Calculated properties

Crystal & Symmetry & System & Functional & Remark & Result \\
\hline
L12 FePd$_3$ & - & Sb at the Fe position (SbFe), 11.1% Sb-doped & HSE06 & - & density of states N(E) averaged over approximately E$_F$ ± 0.4 eV 0.374 states/eV per atom; spin polarisation in the vicinity of the Fermi level -32.22 %; cell spin magnetic moment 36.1 Bohr magnetons; maximum site-projected spin moment 3.863 Bohr magnetons \\
WRh$_5$ & P$\bar{6}$2m, hexagonal & neutral W-site vacancy (VW), 36-atom host supercell & HSE06 & - & density of states N(E) averaged over approximately E$_F$ ± 0.4 eV 0.833 states/eV per atom \\
Ca2Cu3Ga & P63/mmc & neutral Ca-on-Ga antisite, 36-atom cell & HSE06 & - & density of states N(E) averaged over approximately E$_F$ ± 0.4 eV 0.393 states/eV per atom \\
YSc$_2$AlC & P4/mmm, tetragonal & - & HSE06 & - & density of states N(E) averaged over approximately E$_F$ ± 0.4 eV 0.174 states/eV per atom \\
Sc$_2$CuGa$_2$ & P4/mbm, tetragonal & - & HISS & - & density of states N(E) averaged over approximately E$_F$ ± 0.4 eV 0.462 states/eV per atom \\
TaMoN & P4/nmm, tetragonal & La at the Ta position (LaTa), site fraction 1/8 & optB88-vdW & - & density of states N(E) averaged over approximately E$_F$ ± 0.4 eV 0.290 states/eV per atom \\
ZrMoO$_4$ & Cmmm, orthorhombic & neutral Zr-site vacancy (VZr), 24-atom host supercell & PBEsol & - & density of states N(E) averaged over approximately E$_F$ ± 0.4 eV 0.254 states/eV per atom; spin polarisation in the vicinity of the Fermi level 44.64 %; cell spin magnetic moment 3.975 Bohr magnetons; maximum site-projected spin moment 0.624 Bohr magnetons \\
La$_5$AgSn$_2$ & I4/mmm, tetragonal & Zn at the Ag position (ZnAg), site fraction 1/4 & r2SCAN+rVV10+SOC & - & density of states N(E) averaged over approximately E$_F$ ± 0.4 eV 1.000 states/eV per atom \\
PtAu$_2$Zn & I$\bar{4}$m2, tetragonal & neutral Au-site vacancy (VAu) (site 1 of 2), 32-atom host supercell & PBEsol & - & density of states N(E) averaged over approximately E$_F$ ± 0.4 eV 0.288 states/eV per atom \\
LaYAl$_2$ & Fm$\bar{3}$m, cubic & Zn at the Al position (ZnAl), site fraction 1/16 & BEEF-vdW & - & density of states N(E) averaged over approximately E$_F$ ± 0.4 eV 0.522 states/eV per atom \\
tetragonal La6AlBi & P4/mmm & - & r²SCAN & - & density of states N(E) averaged over approximately E$_F$ ± 0.4 eV 1.179 states/eV per atom \\
TaNb2WS8 & R3m & Br substituting for S (site 5 of 8), 1 in 24 & r²SCAN & - & density of states N(E) averaged over approximately E$_F$ ± 0.4 eV 0.489 states/eV per atom \\
Mg3Ag4Al & R-3m & neutral Ag vacancy (14-fold site), 32-atom cell & r²SCAN & - & density of states N(E) averaged over approximately E$_F$ ± 0.4 eV 0.272 states/eV per atom \\
WHfTe$_4$ & Cm, monoclinic & - & rVV10 & - & density of states N(E) averaged over approximately E$_F$ ± 0.4 eV 0.686 states/eV per atom; Voigt–Reuss–Hill shear modulus 20.25 GPa; Young's modulus E in the Hill approximation 52.05 GPa; ν (Hill average) 0.285 \\
Nb2MoCN2 & P3m1 & neutral C vacancy, 24-atom cell & TM & - & density of states N(E) averaged over approximately E$_F$ ± 0.4 eV 0.384 states/eV per atom \\
ZrIr$_2$Pd & P4/mmm, tetragonal & neutral Ir-on-Zr antisite (IrZr), 32-atom host supercell & PBEsol & - & density of states N(E) averaged over approximately E$_F$ ± 0.4 eV 0.854 states/eV per atom \\
Ti$_6$TaCo$_5$ & Immm, orthorhombic & neutral Co-site vacancy (VCo) (site 1 of 3), 24-atom host supercell & optB88-vdW & - & density of states N(E) averaged over approximately E$_F$ ± 0.4 eV 1.012 states/eV per atom; cell spin magnetic moment 0.006 Bohr magnetons; maximum site-projected spin moment 0.003 Bohr magnetons \\
LaYPd$_6$ & P4/mmm, tetragonal & - & HSE06 & - & density of states N(E) averaged over approximately E$_F$ ± 0.4 eV 0.205 states/eV per atom \\
NaSrTa$_2$O$_6$ & Cmmm, orthorhombic & neutral O-site vacancy (VO) (site 2 of 3), 30-atom host supercell & HSE06 & - & density of states N(E) averaged over approximately E$_F$ ± 0.4 eV 0.197 states/eV per atom \\
MgAu$_6$Ge & P4/mmm, tetragonal & As at the Ge position (AsGe), site fraction 1/4 & HSE06 & - & density of states N(E) averaged over approximately E$_F$ ± 0.4 eV 0.268 states/eV per atom \\
MnFe$_5$Pd$_3$Ni$_3$ & Cm, monoclinic & neutral Mn-on-Ni antisite (MnNi) (site 2 of 3), 36-atom host supercell & r²SCAN & - & density of states N(E) averaged over approximately E$_F$ ± 0.4 eV 0.620 states/eV per atom; spin polarisation in the vicinity of the Fermi level -58.09 %; maximum site-projected spin moment 3.894 Bohr magnetons \\
Ba4GeP & P4/mmm & - & WC & doubtful: the average over energy may be far from the value at the Fermi level itself, and can even change the other way & density of states N(E) averaged over approximately E$_F$ ± 0.4 eV 0.986 states/eV per atom \\
Hf$_6$MnZn$_5$ & Immm, orthorhombic & neutral Hf-site vacancy (VHf) (next to 6 Hf, 1 Mn and 7 Zn), 24-atom host supercell & HSE06 & - & density of states N(E) averaged over approximately E$_F$ ± 0.4 eV 0.466 states/eV per atom \\
Mo$_2$GaC MAX phase & P6$_3$/mmc, hexagonal & Ag at the Mo position (AgMo), 25% Ag-doped & BEEF-vdW & - & density of states N(E) averaged over approximately E$_F$ ± 0.4 eV 0.615 states/eV per atom \\